Simulation summary

polar orthorhombic HfO2 (space group 29) with cation-site La at 6.25% and compensating O vacancies on 1.56% of the O sublattice, clamped to the polar phase's (111) plane at 0% biaxial strain, in its own lowest orientation, one quasi-random Hf30La2O63 cell; DFT-LDA (remark: not checked against measurements); smallest pseudocubic lattice constant 5.004 angstrom; intermediate pseudocubic lattice constant 5.048 angstrom; longest pseudocubic lattice constant 5.207 angstrom
tetragonal (P42/nmc) ZrO2 with Y on 6.25% of the cation sites and V on 6.25% of the cation sites, stress-free, one quasi-random Zr28Y2V2O64 cell; HSE (remark: not checked against measurements; the tetragonal cell is distorted, and is tetragonal only on average); smallest pseudocubic lattice constant 5.086 angstrom; intermediate pseudocubic lattice constant 5.115 angstrom; longest pseudocubic lattice constant 5.205 angstrom